{"formula": "Pb5S2Se3", "sg": "#139", "xc": "PBEsol", "ΔH_f [eV atom⁻¹]": -0.54}
{"formula": "CaPt3P", "sg": "#99", "xc": "vdW-DF2", "ΔH_f [eV atom⁻¹]": -0.87}
{"formula": "FrRbSe3S", "sg": "#8", "xc": "r²SCAN", "remark": "doubtful: it relaxed to a cell whose proportions differ from the given one's by over 8%", "ΔH_f [eV atom⁻¹]": -0.70}
{"formula": "Ta3Sb2", "sg": "#166", "xc": "MACE-MPA-0 (machine-learned potential)", "ΔH_f [eV atom⁻¹]": 0.01}
{"formula": "Y2Pt3PdAl2", "sg": "#156", "xc": "AM05", "ΔH_f [eV atom⁻¹]": -1.09}
{"formula": "BaCd2AgGe", "sg": "I4mm", "xc": "PBEsol", "ΔH_f [eV atom⁻¹]": -0.35}
{"formula": "NbV5In2", "sg": "#139", "xc": "MACE-MPA-0 (machine-learned potential)", "ΔH_f [eV atom⁻¹]": 0.05}
{"formula": "NiAuAgIn", "sg": "#119", "xc": "r²SCAN+rVV10", "ΔH_f [eV atom⁻¹]": -0.04}